First-principles data

* diamond (carbon), Li(C) center, charge +1, spin 1, about C3v symmetry, nucleus: C with 3 C at 1.51 Å and 1 Li at 2.24 Å, 2.78 Å from the atom with the most spin: PBEsol on HSE06 geometries (remark: may be spin-contaminated) isotropic ¹³C hyperfine coupling constant -8.16 MHz, b(¹³C) (where A∥ = a + 2b) -5.33 MHz, N↑ − N↓ in the atom's Voronoi cell -0.092 electrons
* 4H-carborundum, (Mg(Si)–Sc(Si)) defect complex, 4H polytype, charge -1, spin 1, on the hexagonal site of Si and the quasi-cubic site of Si, about C1 symmetry, nucleus: C with 3 Si at 1.85 to 1.86 Å and 1 Mg at 2.14 Å, 3.3 Å from the atom with the most spin: r2SCAN on HSE06 geometries (remark: the ground state is unsure; in a test radical the isotropic part was over 25% off the all-electron value) isotropic ¹³C hyperfine coupling constant 36.4 MHz, b(¹³C) (where A∥ = a + 2b) 23.3 MHz